DFT results

Si(100)-(2×1), with one H on each dimer atom, surface Si atom (bonded to 3 Si, and to Al of the adsorbate; 0.1 Å above the adsorbate-free surface's top heavy atom) beside reacted Al(NMe2)3 (turned into C6H19AlN3 (with H from the slab, on Si)), coverage 0.85 per nm²
functional: r2SCAN ΔSCF on r2SCAN+rVV10 geometries
remark: its lab check passed, but had no case like this; other products may be lower
core-level Si 2p3/2 binding energy (from the vacuum level of the adsorbate-free surface, calibrated to one measured line): 103.51 eV
core-level Si 2p3/2 binding-energy shift (relative to the substrate's own line): -0.34 eV
initial-state part of the Si 2p3/2 shift (relative to the substrate's own line): -0.43 eV
final-state (screening) part of the Si 2p3/2 shift (relative to the substrate's own line): 0.09 eV

amorphous SiO2 after drying, with 1.4 free OH/nm² and exposed, strained Si centers, surface Si atom (bonded to 4 O, and to C of the adsorbate; 1.4 Å below the adsorbate-free surface's top heavy atom) beside intact adsorbed (2,4-dimethylpentadienyl)(ethylcyclopentadienyl)ruthenium, surface concentration Γ = 0.69 nm⁻²
functional: HSE06 ΔSCF on r2SCAN+rVV10 geometries
remark: its lab check passed, but had no case like this; one small patch, and a learned potential made the glass; the surface is metastable, as it has a lower form
core-level Si 2p3/2 binding energy (from the vacuum level of the adsorbate-free surface, calibrated to one measured line): 108.45 eV
core-level Si 2p3/2 binding-energy shift (relative to the substrate's own line): -0.40 eV

amorphous Al2O3 with 7.2 F per nm², Si atom (bonded to 4 F, and to O of the surface) of intact adsorbed SiF4, coverage 0.90 per nm²
functional: PBEsol ΔSCF on r2SCAN+rVV10 geometries
remark: its lab check passed, but had no case like this; one small patch, and a learned potential made the glass; the surface is metastable, as it has a lower form; at best metastable, as a reacted form is lower; a bond of the surface opens
core-level Si 2p3/2 binding energy (from the vacuum level of the adsorbate-free surface, calibrated to one measured line): 110.75 eV

Si0.5Ge0.5(100)-(2×1):H with one H per dimer atom, surface Si atom (bonded to H, 2 Si and Ge; 0.1 Å below the surface's top heavy atom)
functional: PBEsol ΔSCF on r2SCAN+rVV10 geometries
remark: one random arrangement of the alloy
core-level Si 2p3/2 binding energy (from the vacuum level, calibrated to one measured line): 104.21 eV
core-level Si 2p3/2 binding-energy shift (relative to the substrate's own line): 0.13 eV

clean (010) face of orthorhombic NiSi (Pnma, shortest axis b), surface Si atom (bonded to 4 Ni and Si, and to S of the adsorbate; level with the adsorbate-free surface's top heavy atom; one of 2 alike) beside adsorbed atomic S, surface concentration Γ = 0.89 nm⁻²
functional: PBEsol ΔSCF on r2SCAN+rVV10 geometries
remark: its lab check passed, but had no case like this; the thin slab distorts; the surface is metastable, as it has a lower form; a bond of the surface opens
core-level Si 2p3/2 binding energy (from the Fermi level, calibrated to one measured line): 99.74 eV
core-level Si 2p3/2 binding-energy shift (relative to the substrate's own line): -0.03 eV

hydroxylated monoclinic HfO2(-111), with 2.3 terminal OH and 2.3 bridging OH per nm², Si atom (in C3H7Cl2Si; bonded to C and 2 Cl, and to 2 O of the surface) of the adsorbed product of the step O-H* + Si(nPr)Cl3 → O-Si(nPr)Cl2* + HCl, coverage 0.76 per nm²
functional: HSE06 ΔSCF on r2SCAN+rVV10 geometries
remark: its lab check passed, but had no case like this; the product may have lower forms
core-level Si 2p3/2 binding energy (from the vacuum level of the adsorbate-free surface, calibrated to one measured line): 107.00 eV

bare (111)-oriented iridium surface, Si atom (bonded to H and 3 N) of intact adsorbed SiH(NMe2)3, surface concentration Γ = 0.98 nm⁻²
functional: PBEsol ΔSCF on r2SCAN+rVV10 geometries
remark: its lab check passed, but had no case like this; at best metastable, as a reacted form is lower
core-level Si 2p3/2 binding energy (from the Fermi level, calibrated to one measured line): 101.05 eV

β-Si3N4(0001) surface with 6.0 OH and 6.0 NH groups per nm², Si atom (in C3H9Si; bonded to 3 C, and to O of the surface) of the adsorbed product of the step O-H* + SiMe3(NMe2) → O-SiMe3* + HNMe2, surface concentration Γ = 0.67 nm⁻²
functional: r2SCAN ΔSCF on r2SCAN+rVV10 geometries
remark: its lab check passed, but had no case like this; the surface is metastable, as it has a lower form; the product may have lower forms
core-level Si 2p3/2 binding energy (from the vacuum level of the adsorbate-free surface, calibrated to one measured line): 106.50 eV
core-level Si 2p3/2 binding-energy shift (relative to the substrate's own line): -0.59 eV
initial-state part of the Si 2p3/2 shift (relative to the substrate's own line): -1.22 eV
final-state (screening) part of the Si 2p3/2 shift (relative to the substrate's own line): 0.63 eV

clean Si-Co-Si trilayer-terminated CoSi2(111), surface Si atom (bonded to 3 Co and 2 Si, and to O of the adsorbate; level with the adsorbate-free surface's top heavy atom) beside intact adsorbed COS, surface concentration Γ = 0.91 nm⁻²
functional: RPBE ΔSCF on r2SCAN+rVV10 geometries
remark: its lab check passed, but had no case like this; at best metastable, as a reacted form is lower
core-level Si 2p3/2 binding energy (from the Fermi level, calibrated to one measured line): 99.81 eV
core-level Si 2p3/2 binding-energy shift (relative to the substrate's own line): 0.32 eV

Ru(0001), with a quarter layer of O in hcp hollows (2×2), Si atom (bonded to H and 3 N) of intact adsorbed SiH(NMe2)3, coverage 0.99 per nm²
functional: RPBE ΔSCF on r2SCAN+rVV10 geometries
remark: its lab check passed, but had no case like this; at best metastable, as a reacted form is lower
core-level Si 2p3/2 binding energy (from the Fermi level, calibrated to one measured line): 101.35 eV

bare C54-TiSi2(001), surface Si atom (bonded to H, 2 Si and 4 Ti; level with the adsorbate-free surface's top heavy atom) beside reacted PH3 (split into PH2 (on Si and Ti) and H (on Si and Ti)), coverage 0.64 per nm²
functional: PBEsol ΔSCF on r2SCAN+rVV10 geometries
remark: its lab check passed, but had no case like this; the thin slab distorts; the surface is metastable, as it has a lower form; other products may be lower
core-level Si 2p3/2 binding energy (from the Fermi level, calibrated to one measured line): 99.60 eV
core-level Si 2p3/2 binding-energy shift (relative to the substrate's own line): 0.44 eV

4H-SiC(000-1), with one H on each top C atom, surface Si atom (bonded to 4 C; 0.6 Å below the surface's top heavy atom; one of 12 alike)
functional: PBEsol ΔSCF on r2SCAN+rVV10 geometries
core-level Si 2p3/2 binding energy (from the vacuum level, calibrated to one measured line): 103.64 eV
core-level Si 2p3/2 binding-energy shift (relative to the substrate's own line): 0.20 eV